First-principles data

Compound & Case & Functional & Remark & Result \\
\hline
short-circuited Pd(111)/ZrO$_2$(001)/Pd(111) capacitor with a polar Pca2_1 film & 8 cation planes thick, fcc Pd strained to fit the film, abrupt single-domain model, polarization counted from cubic fluorite, at the interface that the polarization points toward & r2SCAN+rVV10 & not checked against measurements; the electrode is strained by up to 5.9% & interfacial O–Pd contact density (O in the film, Pd in the electrode) 7.5 per nm²; smallest interatomic separation between film-side O and electrode-side Pd 2.22 Å; average O(film)–Pd(electrode) contact distance 2.24 Å; interfacial Zr–Pd contact density (Zr in the film, Pd in the electrode) 30.0 per nm²; smallest interatomic separation between film-side Zr and electrode-side Pd 2.79 Å; average Zr(film)–Pd(electrode) contact distance 3.07 Å \\
wurtzite CoO(0001) with 5.7 bridging OH per nm² (a model of cobalt's native oxide) & reaction [C2H3O2]* + Hf(NMe2)4 → NMe2* + [C2H3O2]Hf(NMe2)3* (Hf(NMe2)4 = tetrakis(dimethylamido)hafnium) at a full inhibitor layer of acetic acid (bound by AcOH + OH* → C2H3O2* + H2O; 5.7 per nm²), 1.40 nm² cell, gas at 10 Pa & transition-state theory on optB88-vdW//r2SCAN+rVV10 & not checked against measurements; an unconfirmed saddle; the product can fall back, so it assumes a further step that takes 1 s; this method nearly closes the oxide's gap; with estimated vibrations & log10(net TOF / s⁻¹) at 150 °C, without competing reactions -17.8; log10(net TOF / s⁻¹) at 250 °C, without competing reactions -17.9; log10(net TOF / s⁻¹) at 350 °C, without competing reactions -18.0 \\